First-principles data

r2SCAN meta-GGA run on Rh₅Y₄Ca (P4/mmm) finished: interband ε2 at 0.5 eV = 61, interband ε2 at 0.75 eV = 38, interband ε2 at 1 eV = 31, interband ε2 at 1.25 eV = 19, interband ε2 at 1.5 eV = 14, interband ε2 at 2 eV = 8.4
r2SCAN meta-GGA run on Cs2Pd4U6S17 (P4/mnc) finished: average net Bader charge per Cs atom = 0.84 e, average net Bader charge per Pd atom = 0.26 e, average net Bader charge per U atom = 2.12 e, average net Bader charge per S atom = -0.91 e
r2SCAN meta-GGA run on KGdTe2O8 (Cmcm) finished: Gd spin moment magnitude (with SOC) = 6.83 μ_B, net spin moment with SOC = 6.97 μB per formula unit
r2SCAN meta-GGA run on CoRuRh2 (Pmmm) finished: mean Bader atomic volume of cobalt = 10.4 Å^3, mean Bader atomic volume of ruthenium = 13.6 Å^3, mean Bader atomic volume of rhodium = 14.2 Å^3
r2SCAN meta-GGA run on In₃La₂Si (Pmm2) finished: average net Bader charge per La atom = 1.40 e, average net Bader charge per In atom = -0.60 e, average net Bader charge per Si atom = -1.01 e
r2SCAN+rVV10 run on CuPrSrSe₃ (Pnma) finished: bulk modulus = 51 GPa
r2SCAN meta-GGA run on Zn₅Sc (P6/mmm) finished: Sc 3d PDOS per atom integrated over occupied states = 2.3, Sc 3d-band center vs. EF (occupied states) = -1.64 eV, Zn 3d PDOS per atom integrated over occupied states = 10, Zn 3d-band center vs. EF (occupied states) = -7.86 eV
r2SCAN+rVV10 run on C₈H₁₀FeN₄O₆S₂ (P1̄) finished: magnetic moment per atom = 0.13 μB/atom